DFT results

With DFT (r2SCAN), we obtain for an O atom (bonded to 3 Ga; 2.50 Å from the defect) at interstitial H (charge -1; as H on metal; nearest metals Ga at 1.5 Å, Ga at 2.3 Å, Ga at 2.9 Å, Ga at 3.3 Å and In at 3.4 Å) in amorphous In-Ga oxide (In:Ga = 1:5) (remark: not checked against measurements; a learned potential made the glass; usually not the lowest form at this charge; without the cell's charged background, about 0.2 eV higher per unit of positive charge; with the core hole its sign may differ) a ΔEB(O 1s, initial state) with respect to the pristine-film O average of -0.18 eV and an initial-state O 1s core-level binding energy shift relative to the same atom in the defect-free structure of 0.02 eV.